formula, space group, functional, result
CdPbTe2, R-3m, DFT-LDA, C44 27.82 GPa; Poisson's ratio (Voigt–Reuss–Hill average) 0.326; longitudinal sound speed in the polycrystalline material 3.188 km s⁻¹; isotropic aggregate VS 1.621 km s⁻¹; Debye temperature derived from elastic moduli 176.2 K
HfSeH2, R3m, DFT (PBEsol), C44 55.92 GPa; Poisson's ratio (Voigt–Reuss–Hill average) 0.228; longitudinal sound speed in the polycrystalline material 4.862 km s⁻¹; isotropic aggregate VS 2.886 km s⁻¹; Debye temperature derived from elastic moduli 419.0 K
Rb2Na2SeTe, P4mm, PET-MAD-S 1.6 (machine-learned potential), C44 9.74 GPa; Poisson's ratio (Voigt–Reuss–Hill average) 0.265; longitudinal sound speed in the polycrystalline material 3.135 km s⁻¹; isotropic aggregate VS 1.774 km s⁻¹; Debye temperature derived from elastic moduli 181.6 K
KNa2P, Fm-3m, DFT (PBEsol), C44 17.15 GPa; Poisson's ratio (Voigt–Reuss–Hill average) 0.250; longitudinal sound speed in the polycrystalline material 4.655 km s⁻¹; isotropic aggregate VS 2.687 km s⁻¹; Debye temperature derived from elastic moduli 312.5 K
Nb4InGeN2, P-6m2, PET-OMat-S (machine-learned potential), C44 109.8 GPa; Poisson's ratio (Voigt–Reuss–Hill average) 0.305; longitudinal sound speed in the polycrystalline material 5.647 km s⁻¹; isotropic aggregate VS 2.991 km s⁻¹; Debye temperature derived from elastic moduli 402.1 K
HfSnSe, P4/nmm, PET-OMAD-S (machine-learned potential), C44 37.58 GPa; Poisson's ratio (Voigt–Reuss–Hill average) 0.291; longitudinal sound speed in the polycrystalline material 4.175 km s⁻¹; isotropic aggregate VS 2.265 km s⁻¹; Debye temperature derived from elastic moduli 272.4 K
Eu2PdCuP2, P-6m2, MACE-MPA-0 (machine-learned potential), C44 32.81 GPa; Poisson's ratio (Voigt–Reuss–Hill average) 0.285; longitudinal sound speed in the polycrystalline material 4.082 km s⁻¹; isotropic aggregate VS 2.239 km s⁻¹; Debye temperature derived from elastic moduli 272.2 K
Sn2CdS2Se, P3m1, PET-MAD-S 1.6 (machine-learned potential), C44 21.84 GPa; Poisson's ratio (Voigt–Reuss–Hill average) 0.338; longitudinal sound speed in the polycrystalline material 3.801 km s⁻¹; isotropic aggregate VS 1.879 km s⁻¹; Debye temperature derived from elastic moduli 217.5 K
Ir5InAl4, P4/mmm, PET-MAD-S 1.6 (machine-learned potential), C44 113.0 GPa; Poisson's ratio (Voigt–Reuss–Hill average) 0.277; longitudinal sound speed in the polycrystalline material 4.905 km s⁻¹; isotropic aggregate VS 2.724 km s⁻¹; Debye temperature derived from elastic moduli 373.4 K
In5AsSb4, I-4m2, PET-OMAD-S (machine-learned potential), C44 27.26 GPa; Poisson's ratio (Voigt–Reuss–Hill average) 0.300; Vickers hardness (empirical model) 3.007 GPa; longitudinal sound speed in the polycrystalline material 3.508 km s⁻¹; isotropic aggregate VS 1.874 km s⁻¹; Debye temperature derived from elastic moduli 193.8 K
P2Se3, P-3m1, MACE-MPA-0+D3(BJ) (machine-learned potential), C44 16.63 GPa; Poisson's ratio (Voigt–Reuss–Hill average) 0.316
Ag4I3Br, I-42m, SevenNet-0 (machine-learned potential), C44 7.18 GPa; Poisson's ratio (Voigt–Reuss–Hill average) 0.403; longitudinal sound speed in the polycrystalline material 2.376 km s⁻¹; isotropic aggregate VS 0.956 km s⁻¹; Debye temperature derived from elastic moduli 98.29 K
Ba5Au2O8, I4/mmm, MACE-MPA-0 (machine-learned potential), C44 19.96 GPa; Poisson's ratio (Voigt–Reuss–Hill average) 0.353
IrAlCu2, P4mm, PET-OMat-S (machine-learned potential), C44 98.08 GPa; Poisson's ratio (Voigt–Reuss–Hill average) 0.322
Fr2AsOCl5, I4mm, DFT (PBEsol), C44 6.98 GPa; max. Γ phonon freq. (computed cell) 848.7 1/cm; Poisson's ratio (Voigt–Reuss–Hill average) 0.288; longitudinal sound speed in the polycrystalline material 2.061 km s⁻¹; isotropic aggregate VS 1.124 km s⁻¹; Debye temperature derived from elastic moduli 120.5 K
V4CrNi, P4/mmm, PET-OMat-S (machine-learned potential), C44 43.40 GPa; Poisson's ratio (Voigt–Reuss–Hill average) 0.384; longitudinal sound speed in the polycrystalline material 6.023 km s⁻¹; isotropic aggregate VS 2.612 km s⁻¹; Debye temperature derived from elastic moduli 376.7 K
HfTaInAl, P4mm, PET-OMat-S (machine-learned potential), C44 69.86 GPa; Poisson's ratio (Voigt–Reuss–Hill average) 0.326; longitudinal sound speed in the polycrystalline material 4.091 km s⁻¹; isotropic aggregate VS 2.079 km s⁻¹; Debye temperature derived from elastic moduli 259.2 K
Pd2Au3In3, P-62m, PET-OMat-S (machine-learned potential), C44 35.11 GPa; Poisson's ratio (Voigt–Reuss–Hill average) 0.357; longitudinal sound speed in the polycrystalline material 3.420 km s⁻¹; isotropic aggregate VS 1.613 km s⁻¹; Debye temperature derived from elastic moduli 202.3 K
HfNbC, R3m, PET-OMAD-S (machine-learned potential), C44 9.77 GPa; Poisson's ratio (Voigt–Reuss–Hill average) 0.422; longitudinal sound speed in the polycrystalline material 4.271 km s⁻¹; isotropic aggregate VS 1.573 km s⁻¹; Debye temperature derived from elastic moduli 215.9 K
HfZr5C3N3, P3m1, MACE-MPA-0 (machine-learned potential), C44 101.1 GPa; Poisson's ratio (Voigt–Reuss–Hill average) 0.257; longitudinal sound speed in the polycrystalline material 7.178 km s⁻¹; isotropic aggregate VS 4.108 km s⁻¹; Debye temperature derived from elastic moduli 582.7 K
PbGe6Si, P3m1, PET-MAD-S 1.6 (machine-learned potential), C44 27.75 GPa; Poisson's ratio (Voigt–Reuss–Hill average) 0.264; longitudinal sound speed in the polycrystalline material 4.216 km s⁻¹; isotropic aggregate VS 2.389 km s⁻¹; Debye temperature derived from elastic moduli 271.4 K
Ti4GaSiN2, P-6m2, PET-OMat-S (machine-learned potential), C44 128.4 GPa; Poisson's ratio (Voigt–Reuss–Hill average) 0.239; longitudinal sound speed in the polycrystalline material 7.603 km s⁻¹; isotropic aggregate VS 4.451 km s⁻¹; Debye temperature derived from elastic moduli 628.3 K
VNiGa2, P4/mmm, PET-OMat-S (machine-learned potential), C44 92.14 GPa; Poisson's ratio (Voigt–Reuss–Hill average) 0.322; longitudinal sound speed in the polycrystalline material 5.348 km s⁻¹; isotropic aggregate VS 2.743 km s⁻¹; Debye temperature derived from elastic moduli 386.7 K
NaGaS2, P-3m1, PET-MAD-S 1.6 (machine-learned potential), C44 22.76 GPa; Poisson's ratio (Voigt–Reuss–Hill average) 0.298; longitudinal sound speed in the polycrystalline material 5.224 km s⁻¹; isotropic aggregate VS 2.803 km s⁻¹; Debye temperature derived from elastic moduli 351.3 K
NaFeO6Br, P312, DFT (PBEsol), C44 16.65 GPa; highest spin magnetic moment among all atomic sites 1.690 Bohr magnetons; Poisson's ratio (Voigt–Reuss–Hill average) 0.418; longitudinal sound speed in the polycrystalline material 4.466 km s⁻¹; isotropic aggregate VS 1.673 km s⁻¹; Debye temperature derived from elastic moduli 248.3 K
Ga5In3Sb8, P3m1, MACE-MPA-0 (machine-learned potential), C44 20.28 GPa; Poisson's ratio (Voigt–Reuss–Hill average) 0.287; Vickers hardness (empirical model) 3.413 GPa; longitudinal sound speed in the polycrystalline material 3.743 km s⁻¹; isotropic aggregate VS 2.047 km s⁻¹; Debye temperature derived from elastic moduli 213.9 K
HfAg2In, F-43m, DFT (PBEsol), C44 60.32 GPa; directionally averaged bare plasma frequency 4.650 eV; direction-averaged ρλ 13.39 10⁻¹⁶ Ω m²; Poisson's ratio (Voigt–Reuss–Hill average) 0.403
LiZn2GaO4, I-42m, PET-MAD-S 1.6 (machine-learned potential), C44 73.88 GPa; Poisson's ratio (Voigt–Reuss–Hill average) 0.337; longitudinal sound speed in the polycrystalline material 5.929 km s⁻¹; isotropic aggregate VS 2.940 km s⁻¹; Debye temperature derived from elastic moduli 438.1 K
Hf2Nb2Cu, I4/mmm, PET-OMat-S (machine-learned potential), C44 34.89 GPa; Poisson's ratio (Voigt–Reuss–Hill average) 0.368; longitudinal sound speed in the polycrystalline material 4.041 km s⁻¹; isotropic aggregate VS 1.846 km s⁻¹; Debye temperature derived from elastic moduli 234.4 K
La3Al4Ge2, P-62m, SevenNet-l3i5 (machine-learned potential), C44 31.90 GPa; Poisson's ratio (Voigt–Reuss–Hill average) 0.367; longitudinal sound speed in the polycrystalline material 3.992 km s⁻¹; isotropic aggregate VS 1.830 km s⁻¹; Debye temperature derived from elastic moduli 214.9 K
CaCdSe2, P4/mmm, MACE-MPA-0 (machine-learned potential), C44 21.58 GPa; Poisson's ratio (Voigt–Reuss–Hill average) 0.278; longitudinal sound speed in the polycrystalline material 4.109 km s⁻¹; isotropic aggregate VS 2.277 km s⁻¹; Debye temperature derived from elastic moduli 256.7 K
PtAlSi, F-43m, SG4, C44 52.94 GPa; Poisson's ratio (Voigt–Reuss–Hill average) 0.390; longitudinal sound speed in the polycrystalline material 5.019 km s⁻¹; isotropic aggregate VS 2.135 km s⁻¹; Debye temperature derived from elastic moduli 284.4 K